{"compound": "Ta2Ir", "space_group": "I4/mmm", "system": "+2% uniaxial strain along [001]", "method": "r2SCAN meta-GGA", "V/N [Å3/atom]": 16.9}
{"compound": "cubic Hf4BP3", "space_group": "Pm-3m, #221", "system": "at 1.5 GPa", "method": "MS1", "mean density of states in a window of roughly ±0.2 eV centred on E_F [states/eV per atom]": 0.337}